Simulation summary

Task: estimate the PBEsol result for Mn2IrZn2PtAl2 in P-4m2.
Answer: lowest optical phonon frequency at Γ (imaginary shown as negative) -55.67 1/cm

Task: estimate the MACE-MPA-0 (machine-learned potential) result for AuAlO2 in R3m, #160 (remark: doubtful: it relaxed to a cell whose proportions differ from the given one's by over 8%).
Answer: lowest optical phonon frequency at Γ (imaginary shown as negative) -28.68 1/cm

Task: estimate the MACE-MPA-0 (machine-learned potential) result for TiRuFeGe in F-43m, #216.
Answer: lowest optical phonon frequency at Γ (imaginary shown as negative) 216.6 1/cm

Q: What does PBEsol give for CsKSe in P4/nmm, #129?
A: The lowest optical phonon frequency at Γ (imaginary shown as negative) is 39.48 1/cm, the ⟨ε∞⟩ is 3.917, the strong-absorption onset (α = 10 μm⁻¹) is 3.125 eV, the reflectance at 589 nm is 16.03 %, the real part of the complex refractive index at 589 nm is 2.336 and the extinction coefficient at 589 nm is 0.006.

Task: estimate the PET-OMat-S (machine-learned potential) result for CoIn3Sb3 in Fmm2, #42.
Answer: lowest optical phonon frequency at Γ (imaginary shown as negative) -53.27 1/cm

Q: What does rVV10 give for CH2ClI in Pna21 (at 2 GPa)?
A: The lowest optical phonon frequency at Γ (imaginary shown as negative) is 19.18 1/cm.

Task: estimate the vdW-DF3-opt2 result for half-Heusler ZrPtPb.
Answer: lowest optical phonon frequency at Γ (imaginary shown as negative) 140.6 1/cm

Q: What does GFN1-xTB (tight binding) give for NiSi2 in Fm-3m, #225 (+1.5% equibiaxial strain in (001), other strain components zero)?
A: The lowest optical phonon frequency at Γ (imaginary shown as negative) is 154.8 1/cm.